Computed values

According to DFT (LDA), an NbOI2-type monolayer of TaOClI (Cl above, I below) (in a form with no polar shift, on the polar form's lattice) (remark: not checked against measurements; it has no polar well) has an energy relative to the polar form of 0.0 meV per 8-atom cell. According to LAK on r2SCAN geometries, an O atom (bonded to 3 In and 1 Ga; 3.46 Å from the defect) at interstitial H (charge -1; as a hydroxyl; nearest metals In at 2.5 Å, In at 2.6 Å, In at 2.8 Å, In at 3.0 Å and In at 3.3 Å) in amorphous In-Ga oxide (In:Ga = 3:1) (remark: such values missed their lab check; a learned potential made the glass; it may ionize in a larger cell; metals trap two of the electrons, and in HSE06 such forms are almost never as stable as charge +1) has a quadrupole coupling C_Q of ¹⁷O of 1.75 MHz. According to harmonic transition-state theory on RPBE//rev-vdW-DF2, the reaction Pt(CH3)2(cod)* + O* → Pt(CH2)(CH3)(cod)* + OH* on Pt(111) (cod: 1,5-cyclooctadiene) (remark: an adsorbate's ring lies on the surface, and has nearly left its metal; a lower path, on which other bonds change too, may exist; a much lower path may exist) has a log10 of the backward rate constant in s⁻¹ (300 °C, per site at unit coverages) of 2.7. At the HSE06 ΔSCF on r2SCAN geometries level, the complex formed by F incorporated on the O sublattice and F incorporated on the O sublattice in cubic scandium oxide (charge -2, atom: F with 3 Sc at 2.04 to 2.19 Å, 1 F at 2.38 Å and 2 O at 2.59 to 2.64 Å, part of the defect) (remark: such values missed their lab check, which had only other elements) shows a core-level F 1s binding-energy shift (relative to F on O's site at charge +1) of -1.40 eV. According to transition-state theory on HSE06-D3(BJ)//r2SCAN+rVV10, the reaction O-H* + NiCp2 → O-Ni(C5H5)* + CpH (first ligand exchange) on hydroxylated m-HfO2(-111) with 2.3 terminal and 2.3 bridging OH groups per nm² (A = 1.31 nm² per surface cell) (remark: r2SCAN+rVV10 missed its lab check on barriers; a higher saddle may lie on the way; a spin crossing wasn't calculated; the saddle may be that of another motion) has a log10 of the rate constant of crossing the barrier in s⁻¹ (from an intermediate, 100 °C) of -3.2, a log10 of the rate constant of crossing the barrier in s⁻¹ (from an intermediate, 200 °C) of 0.4, a log10 of the rate constant of crossing the barrier in s⁻¹ (from an intermediate, 300 °C) of 2.7 and a log10 of the rate constant of crossing the barrier in s⁻¹ (from an intermediate, 400 °C) of 4.4. According to r2SCAN+rVV10, the Wulff shape of α (corundum, R-3c) Ga2O3 (with water at a chemical potential of -1.0 eV from a free molecule's energy at 0 K, built from the faces (0001), (01-12), (10-10), (11-20)) (remark: not checked against measurements) has an area share of the (11-20) faces of 26 %, an area share of the (0001) faces of 19 %, an area share of the (01-12) faces of 37 % and an area share of the (10-10) faces of 18 %. According to rev-vdW-DF2, Hf(NH3)Cl3* dissociation into HfCl3* and NH3* on the Hf/N-terminated HfN(100) surface (remark: this method missed its lab check) has an activation barrier from the adsorbed reactant of 0.55 eV. At the PBEsol on HSE06 geometries level, the complex formed by Bi on a lattice site and Pt on a lattice site in silicon-I (charge 0, spin 1/2, about Cs symmetry, nucleus: Si with 4 Si at 2.35 to 2.36 Å, 5.6 Å from the atom with the most spin) (remark: the ground state is unsure; the isotropic part lacks core polarization) shows an isotropic ²⁹Si hyperfine coupling a of -20.7 MHz and an axial ²⁹Si hyperfine coupling b (A∥ = a + 2b) of -3.17 MHz. According to HSE06 (partly with r2SCAN force constants) + T-matrix and Boltzmann transport, Pt incorporated on the Zn sublattice in B4 zinc oxide (charge 0, 2 unpaired electrons, off-site Pt relaxation, defect density 1×10^20 cm^-3, orientation-averaged) (remark: the same calculation in r2SCAN missed its lab check; leaves out scattering by the defect's spin or reorientation) has a reduction of the lattice thermal conductivity at 300 K of 56 % and an added thermal resistivity at 300 K of 23 m K/kW. According to rev-vdW-DF2//r2SCAN+rVV10, AlMe2(OiPr) adsorbed on fluorinated bixbyite In2O3(111), with 3.4 bridging F per nm² (not dissociated, surface concentration 0.56E14 cm-2) (remark: not checked against measurements; counts from the monomer, though the vapour can be largely dimers; at best metastable, as a reacted form is lower in r2SCAN+rVV10) has an adsorption energy (negative if bound) of -2.41 eV. According to ωB97M-V/C-PCM//B3LYP-D4, the Hf-O bond scission of Hf(OSiH3)2(OH)-OSiH3 by water in aqueous solution, as a cluster model of Hf silicate (hydrolytic cleavage in neat water with 3 additional explicit waters) (remark: this method missed its lab check; the change with temperature is unreliable; the metal has fewer neighbors than in many solids, so may react far more easily than its film; the metal may hold too few waters; ωB97M-V's barriers on metals are below measured ones; forms with a further bridge, which can be much lower, were left out) has a log10 of the Eyring rate per bond in s⁻¹ (80 °C, in pure water) of 1.5 and a log10 of the Eyring rate per bond in s⁻¹ (160 °C, in pure water) of 3.5. At the DFT (r2SCAN) level, Be and Si co-doped wurtzite GaN (4.17% and 4.17% of cation sites, respectively) (zero stress, one Ga44Be2Si2N48 special quasirandom structure (SQS)) (remark: not checked against measurements) shows an electromechanical coupling kt² of 1.2 %. According to DFT (r2SCAN), W substituting for Si at the coherent interface of C54 TiSi2(001) with O-terminated α-quartz SiO2(0001) (one solute atom per 0.59 nm², matched at 1:1 surface cells, rotated by 0.1°, SiO2 strained by -2.9% and -3.4%, with a the shortest axis and c the longest) (remark: not checked against measurements; an idealized interface, with no sites tried inside the SiO2; may not be fully relaxed; may depend strongly on the coverage; the host has moments that may be an artifact; the conductor would break within itself first; the fracture surfaces are metastable; the bare oxygen-rich face may have a lower form) has a free-surface segregation energy from a substitutional site in bulk TiSi2 (negative if bound) (solute on the TiSi2 fracture surface) of -1.73 eV. At the r2SCAN+rVV10//rev-vdW-DF2 level, the loss of one H atom from adsorbed CH3OH to the Ru(0001) surface, leaving CH2OH* and H*, at a CH2CHCHCH2 precoverage of 2.0 per nm² (in-plane cell area 1.02 nm²) (remark: the same calculation in rev-vdW-DF2 missed its lab check on clean surfaces' barriers; any barrier to entering the layer is left out) shows an energy of the transition state relative to the gas-phase reactant of 0.03 eV. According to ωB97X-D3(BJ), the protonolysis reaction GeCl3F(g) + HF(g) → GeCl2F2(g) + HCl(g) has a reaction entropy at 298 K and 1 bar of 5.8 J/(mol K) and a zero-point contribution to the reaction enthalpy of -4.0 kJ/mol. According to RPBE//rev-vdW-DF2, the reaction Al(N(CH3)2)(acac)* → Al(N(CH3)2)* + acac* on Al-terminated NiAl(100) (acac: acetylacetonate) has an activation barrier from the adsorbed reactant of 0.68 eV. According to RPBE on rescaled r2SCAN geometries, interstitial He in VSi2 (P6222) (under 1 bar of He, if no compound forms) (remark: not checked against measurements) has a log10 of the solubility in He atoms per host atom (100 °C) of -77.2, a log10 of the solubility in He atoms per host atom (400 °C) of -45.6 and a log10 of the solubility in He atoms per host atom (800 °C) of -30.9. According to HSE06-D3(BJ)//r2SCAN+rVV10 with a CCSD(T) cluster correction, the etch step (*O)SiF3 + HF(g) + NH3(g) → *OH + NH3(g) + SiF4(g) (HF breaking the last Si-O back bond, with NH3 as the proton's relay; once the site has reacted with 2 HF) on α-cristobalite SiO2(101) with a surface F concentration of 4.9 × 10¹⁴ atoms/cm² (simulation cell of 1.63 nm²) (remark: r2SCAN+rVV10 missed its lab check on barriers; a barrierless path may exist; a higher saddle may lie on the way; the saddle covers only a later part of the step; the saddle covers only part of the step) has a reverse barrier (from the adsorbed products) of 0.08 eV. According to PBEsol ΔSCF on r2SCAN+rVV10 geometries, a C atom (in C4H10AlO; bonded to H, O and 2 C) of reacted AlMe2(OiPr) (split into C4H10AlO (on Ga and N) and CH3 (on Ga)) on pristine GaN(10-10) (coverage 1.01 × 10¹⁴ cm⁻²) (remark: its lab check passed, but had no case like this; other products may be lower) has a core-level C 1s binding energy (from the vacuum level of the adsorbate-free surface, calibrated to one measured line) of 291.64 eV. At the DFT (PBEsol) level, Zr diffusing interstitially in zinc-blende indium phosphide (F-43m, No. 216) (path: the lowest for long-range travel, charge +4) (remark: the same calculation in r2SCAN missed its lab check) shows a migration volume (positive if pressure raises the barrier) of 2.0 Å³, a slope of the migration barrier with tensile biaxial strain in the (001) plane of -7 meV/%, a slope of the migration barrier with tensile strain under uniaxial stress along [110] (minimum over orientations) of -33 meV/% and a slope of the migration barrier with tensile strain under uniaxial stress along [110] (maximum over orientations) of 25 meV/%. According to hybrid DFT (HSE06), a nitrogen dangling bond with three Ga neighbours plus an added H atom, near the interface of Si3N4 grown on the polar faces of GaN (1.0 Å inside GaN from interface 2, Si3N4/GaN on the (000-1) N face) (remark: one site in one model; a lower structure may be missing; not checked against measurements) has a binding energy (positive if bound) relative to a free H atom (charge 0 before and after) of 4.85 eV, a binding energy (positive if bound) relative to a free H atom (Fermi level at the VBM of GaN) of 4.85 eV, a binding energy (positive if bound) relative to a free H atom (Fermi level at mid-gap of GaN) of 4.57 eV and a binding energy (positive if bound) relative to a free H atom (Fermi level at the CBM of GaN) of 2.97 eV. According to G0W0@ωB97X-D3(BJ)//ωB97X-D3(BJ), gaseous dmae (name: 2-dimethylaminoethoxyl radical) (remark: not checked against measurements) has a binding energy of occupied level 13 (counted from the highest, with levels of like energy grouped) of 15.2 eV, a binding energy of occupied level 14 (counted from the highest, with levels of like energy grouped) of 15.8 eV, a binding energy of occupied level 15 (counted from the highest, with levels of like energy grouped) of 16.1 eV, a binding energy of occupied level 16 (counted from the highest, with levels of like energy grouped) of 16.5 eV, a binding energy of occupied level 17 (counted from the highest, with levels of like energy grouped) of 16.8 eV and a binding energy of occupied level 18 (counted from the highest, with levels of like energy grouped) of 19.2 eV. At the HSE06 ΔSCF level, a Si atom (bonded to 1 H at 1.42 Å and 3 N at 1.75 to 1.78 Å; bonded to the added H; 5.7 Å into the amorphous Si3N4 from the interface at the metal face (0001) of Al0.25Ga0.75N) at interstitial H (charge -1; 5.4 Å into the amorphous Si3N4 from the interface at the N face (000-1) of Al0.25Ga0.75N) in a stack of Si3N4 on the polar planes of Al0.25Ga0.75N (remark: atoms' shifts narrowly missed their lab check; one small model of the interface; includes a wider rearrangement of the stack; the frozen core made Si's shifts 12% too large in test molecules) shows a core-level Si 2p binding-energy shift (relative to the mean line inside the amorphous Si3N4 without the defect) of -1.08 eV. According to hybrid DFT (HSE06), Bi incorporated on the Sn sublattice in rutile tin dioxide (P4_2/mnm, No. 136) (total spin moment of 1 μB in the 0 charge state and 0 μB in the -1 charge state) (remark: such barriers missed their lab check, and real ones can be far lower) has a classical capture barrier from the configuration-coordinate curves (electron capture at charge 0) of 0.05 eV, a Marcus capture barrier (electron capture at charge 0) of 0.05 eV, a classical capture barrier from the configuration-coordinate curves (hole capture at charge -1) of 1.04 eV and a Marcus capture barrier (hole capture at charge -1) of 1.02 eV.